First-principles data

With r2SCAN+rVV10 and HSE06, we obtain for C8H10MnN12 in P-1 an ε_∞ of 2.92, an ionic dielectric constant ε_ion of 1.30, an index of refraction of 1.71, a birefringence δ of 0.404, a sub-bandgap reflectance of 0.069 and an optical polarizability of 28.8 Å³ per formula unit. Calculations on InGaSe3 in Cmc2_1 with r2SCAN and r2SCAN+rVV10 yield an ε_∞ of 7.45, an ionic dielectric constant ε_ion of 4.78, an index of refraction of 2.73, a birefringence δ of 0.331, a sub-bandgap reflectance of 0.215 and an optical polarizability of 20.9 Å³ per formula unit. Calculations on Na2S2O7 in P-1 with DFT-r2SCAN yield an ε_∞ of 2.26, an ionic dielectric constant ε_ion of 3.51, an index of refraction of 1.50, a birefringence δ of 0.053, a sub-bandgap reflectance of 0.040 and an optical polarizability of 9.84 Å³ per formula unit. Calculations on Sr3GeO5 in P4/ncc with DFT-HSE06 yield an ε_∞ of 3.18, an index of refraction of 1.78, a birefringence δ of 0.021, a sub-bandgap reflectance of 0.079 and an optical polarizability of 14.0 Å³ per formula unit.